Calculated properties

Sc3Sb3SeS2Te6, sheet by RPBE (remark: doubtful: it includes the strain energy of another functional's geometry) -> mixing enthalpy ΔH_mix with respect to ScSbSeTe2 and ScSbSTe2 in the same 2D structure 0.451 meV per atom